1. rhombohedral Sc₂AsP in No. 166: r2SCAN G 65 GPa, tensile modulus 160 GPa
2. monoclinic Cr₄SeS₅ in No. 5: r2SCAN+rVV10 G 57 GPa, tensile modulus 141 GPa
3. rhombohedral LiGa₃GeBiSb in No. 160: r2SCAN+D4 G 34 GPa, tensile modulus 84 GPa
4. tetragonal Lu₂HSe in No. 129: r2SCAN G 39 GPa, tensile modulus 100 GPa